Formula  System  Theory  Remark  ω_harm [cm^-1]
OH-terminated α-cristobalite SiO2(101) with 4.9 single Si-OH groups per nm²  band of the antisymmetric Hf-Cl stretch of Cl bonded to Hf (one mode per cell) at the reacting site after the step Ge-O-H* + HfCl4 → Ge-O-HfCl3* + HCl (earlier: GeCl4 binds at O-H and loses Cl as HCl, then H2O replaces the grafted group's Cl with OH, releasing HCl (three times)), 1.6 nm² cell  rev-vdW-DF2  such values missed their lab check in r2SCAN+rVV10; the product may have lower forms; less sure, as it couples to atoms that were held  297